UNi₄Al (F4̄3m) by DFT-r2SCAN → lowest optical phonon frequency at Γ (imaginary shown as negative) -51.89 cm-1
NaAgBaMnV₂O₈ (P3m1) by PET-OMat-S (machine-learned potential) → lowest optical phonon frequency at Γ (imaginary shown as negative) -112.1 cm-1
K₂In₂O₂TeS (Pmm2) by SevenNet-0 (machine-learned potential) → lowest optical phonon frequency at Γ (imaginary shown as negative) 12.00 cm-1
NaHgS (C2/m) by DFT-r2SCAN → lowest optical phonon frequency at Γ (imaginary shown as negative) 49.42 cm-1
Na₂Nb₂Se₃Te (P3m1) by DFT-PBEsol → lowest optical phonon frequency at Γ (imaginary shown as negative) 35.44 cm-1
SrMg₂P₂O₈ (P3̄) by DFT-PBEsol → lowest optical phonon frequency at Γ (imaginary shown as negative) 75.17 cm-1, orientationally averaged electronic relative permittivity ε_r,∞ 2.467, directionally averaged long-wavelength refractive index 1.571, birefringence n_∥ − n_⊥ relative to the optic axis 0.003
Ca₂USb₂O₁₀ (C2/m) by SevenNet-0 (machine-learned potential) → lowest optical phonon frequency at Γ (imaginary shown as negative) -132.1 cm-1
Co₃IrNi₂ (P2/m) by DFT-PBEsol → lowest optical phonon frequency at Γ (imaginary shown as negative) 105.2 cm-1
Hg2ZnSeTe2 (P3m1) by Stillinger-Weber (force field) → lowest optical phonon frequency at Γ (imaginary shown as negative) 34.17 cm-1
Mn₃FeNi₄ (P2/m) by PET-OMat-S (machine-learned potential) → lowest optical phonon frequency at Γ (imaginary shown as negative) 43.09 cm-1
SnZrO3 (Amm2) by SevenNet-l3i5 (machine-learned potential) → lowest optical phonon frequency at Γ (imaginary shown as negative) -139.0 cm-1
FePt6In (P4/mmm) by PET-OMat-S (machine-learned potential) → lowest optical phonon frequency at Γ (imaginary shown as negative) 70.14 cm-1
CrW3C2N2 (P-6m2) by MACE-MPA-0 (machine-learned potential) → lowest optical phonon frequency at Γ (imaginary shown as negative) 76.75 cm-1
Zn4Sn2S3Se3 (Cm) by DFT-PBEsol → lowest optical phonon frequency at Γ (imaginary shown as negative) 29.13 cm-1
CdZrN₂ (I4₁/amd) by BEEF-vdW → lowest optical phonon frequency at Γ (imaginary shown as negative) -114.7 cm-1
Au₄BSi (C2/m) by DFT-PBEsol → lowest optical phonon frequency at Γ (imaginary shown as negative) -228.8 cm-1
Pt₂AgCu₂ (I4mm) by PET-OMat-S (machine-learned potential) → lowest optical phonon frequency at Γ (imaginary shown as negative) 75.67 cm-1
LiH₃NCl (P2₁) by MACE-MPA-0+D3(BJ) (machine-learned potential) → lowest optical phonon frequency at Γ (imaginary shown as negative) 36.94 cm-1
Hf2Al2C (R-3m) by DFT-r2SCAN → lowest optical phonon frequency at Γ (imaginary shown as negative) 101.1 cm-1
PdNi12Ag3 (P4/mmm) by PET-OMat-S (machine-learned potential) → lowest optical phonon frequency at Γ (imaginary shown as negative) 68.39 cm-1
SrCa2Ga4 (Immm) by SevenNet-0 (machine-learned potential) → lowest optical phonon frequency at Γ (imaginary shown as negative) 50.62 cm-1
GaAlPSb (P3m1), +3.38% shear strain between [0001] and [11-20] by DFT (LDA) → lowest optical phonon frequency at Γ (imaginary shown as negative) 54.20 cm-1
Ag₈Zr (I4/mmm) by EAM (force field) → lowest optical phonon frequency at Γ (imaginary shown as negative) 83.11 cm-1
UCoGa₅ (P4/mmm), +3% uniaxial strain along [001], other dimensions held by PET-OMat-S (machine-learned potential) → lowest optical phonon frequency at Γ (imaginary shown as negative) 97.11 cm-1
NiLiAs (F4̄3m) by PET-OMat-S (machine-learned potential) → lowest optical phonon frequency at Γ (imaginary shown as negative) 210.6 cm-1
FeCo₄Zn₂Sn (P4/mmm) by DFT (LDA) → lowest optical phonon frequency at Γ (imaginary shown as negative) 96.72 cm-1
Zn₂Hf₂GeO₈ (C2/m) by MACE-MPA-0+D3(BJ) (machine-learned potential) → lowest optical phonon frequency at Γ (imaginary shown as negative) 67.84 cm-1
CuGa₂PS₂ (I4̄m2) by MACE-MPA-0 (machine-learned potential) → lowest optical phonon frequency at Γ (imaginary shown as negative) 70.57 cm-1
Ti2MoIr2CoAl2 (P-4m2) by DFT-r2SCAN (remark: doubtful) → lowest optical phonon frequency at Γ (imaginary shown as negative) 118.1 cm-1
CoAg (P4/nmm) by DFT-PBEsol → lowest optical phonon frequency at Γ (imaginary shown as negative) 94.10 cm-1
Mg2ScSbO6 (R3) by BEEF-vdW → lowest optical phonon frequency at Γ (imaginary shown as negative) 208.5 cm-1
Sc₂AuAl (P4/mmm) by PET-MAD-S 1.6 (machine-learned potential) → lowest optical phonon frequency at Γ (imaginary shown as negative) 93.44 cm-1